First-principles data

## MnNi5As [P4/mmm]
PBEsol, harmonic results
minimum PBEsol ω$_{opt}$ at Γ (< 0 if imaginary): 154 cm⁻¹
GGA-PBEsol frequency of the top Gamma-point phonon excluding the LO shift: 307 cm⁻¹
minimum phonon wavenumber over wave vectors that double the unit cell (DFT-PBEsol, negative when imaginary): 81 cm⁻¹
largest imaginary phonon frequency from PBEsol (shown as negative, 0 if none): 0 cm⁻¹
maximum phonon frequency (PBEsol): 347 cm⁻¹
PBEsol mean phonon frequency ⟨ω⟩: 204 cm⁻¹

## AuSb$_{3}$ [R-3m]
r²SCAN+rVV10 results
E$_{form}$: 0.00 eV/atom

## ordered HgTe$_{0.25}$Se$_{0.75}$ [Pmn2$_{1}$]
r²SCAN+rVV10 results
remark: without spin-orbit coupling
calculated energy gap: 0.00 eV

## CsY3O5 [Pnma]
HSE06 results
calculated smallest valence-to-conduction band separation at the same k-point: 5.36 eV
calculated band gap with SOC: 5.35 eV
density: 5.02 g/cm³
formation energy with respect to competing phases: 11 meV atom⁻¹

## NaCd2BO4 [I-42m]
HSE06 results
calculated smallest valence-to-conduction band separation at the same k-point: 3.15 eV
density: 5.46 g/cm³
formation energy with respect to competing phases: 66 meV atom⁻¹

## In$_{4}$NiSr [Cmcm]
PBEsol results
density: 7.35 g/cm³
formation energy with respect to competing phases: -6 meV atom⁻¹
Fermi-level density of states: 0.39 per eV per atom

## TaMn2B4 [Immm], (112) surface
r2SCAN results
surface energy σ: 2.44 J/m²

## Bi3SbO7 [Cmcm], (112) surface
r2SCAN results
surface energy σ: 0.64 J/m²

## As$_{4}$Ba$_{3}$ [Fdd2]
r²SCAN+rVV10 results
volume: 32.7 Å³/atom

## O$_{3}$ScY [Pnma]
r2SCAN results
shear modulus: 89 GPa
elastic modulus: 230 GPa

## stannite-type CdCu$_{2}$SiTe$_{4}$
r²SCAN+rVV10 results
calculated smallest valence-to-conduction band separation at the same k-point: 0.77 eV

## Al$_{4}$C$_{2}$SSe [I-4]
r²SCAN with independent particles and HSE06's gap, at long wavelengths results
long-wavelength birefringence in the independent-particle approximation: 0.070
independent-particle refractive index in the long-wavelength limit: 2.48